Formula & Symmetry & Theory & Mean atomic volume [Å^3/atom] \\
\hline
KBa2TeO6 & P21/c & r2SCAN & 16.9 \\